When a sheet of SnGeSe2 (-1% uniaxial strain along a shortest lattice vector) is calculated with DFT (LDA), the energy relative to the unstrained structure is 0.433 meV/atom and the in-plane uniaxial stress (+ tensile, − compressive) is -0.323 N/m.
When Cu6STe5 (Pmm2) ((001) plane strained biaxially by +1.5%) is calculated with DFT (r2SCAN) (remark: doubtful: it includes the strain energy of another functional's geometry), the energy relative to the unstrained structure is 0.287 meV/atom.
When 2H-WSe2 ((0001) plane strained biaxially by -1.6%) is calculated with DFT (LDA), the energy relative to the unstrained structure is 8.360 meV/atom and the average in-plane stress (σxx + σyy)/2 (tensile > 0) is -4.220 GPa.
We ran PET-OMAD-S (machine-learned potential) on Ga2AlPAs2 (Cm) (+2% biaxial strain in the (001) plane) and found that its energy relative to the unstrained structure is 6.386 meV/atom and its average in-plane stress (σxx + σyy)/2 (tensile > 0) is 2.338 GPa.